Computed values

an O dangling bond (backed by one Si) with added CH3 near the interface of SiO2 on the polar faces of 4H-SiC (3.3 Å deep in amorphous SiO2 measured from interface 1, SiO2 on the (0001) Si face of 4H-SiC) was studied in hybrid DFT (HSE06) (remark: one site in one model), where its net spin polarization N↑ − N↓ in charge state 0 equals 0.00 μB.
N on O's site with added H near the interface of amorphous HfO2 on amorphous In2O3 (0.6 Å into the amorphous In2O3 from interface 1) was studied in hybrid DFT (HSE06) (remark: one site in one model; the passivant doesn't stay bonded at the defect), where its net spin polarization N↑ − N↓ in charge state +3 equals 1 μB and its Hirshfeld spin on the main spin-bearing atom, N, q = +3 equals 0.58 μB.